DFT results

formula  functional  remark  result
NaI(110)/KNdTe$_{2}$(10$\bar{1}$4) junction  r2SCAN+rVV10  -  work of separation 0.368 J/m²; shortest distance across 3.12 Å; interface dipole -0.0923 eV
I4/mcm Hf2Si(101) on P63mc AlN(10-10)  r2SCAN+rVV10 with HSE06 band edges  this method failed a lab check: a barrier's change between two metals on one substrate  electron barrier 2.14 eV; hole barrier 3.50 eV
junction between InAs and In$_{0.25}$Al$_{0.625}$Ga$_{0.125}$As$_{0.3125}$Sb$_{0.6875}$ (substrate: InP(001))  HSE06 + SOC  -  electron barrier from the first layer into the second 1.15 eV; hole barrier from the first layer into the second -0.281 eV; calculated first layer's gap 0.319 eV; calculated second layer's gap 1.19 eV
hexagonal GaN(10$\bar{1}$0)/SrMg$_{2}$N$_{2}$(0001)  r2SCAN+rVV10 with HSE06 band edges  -  valence offset (film less substrate) -0.910 eV; conduction offset (film less substrate) -0.656 eV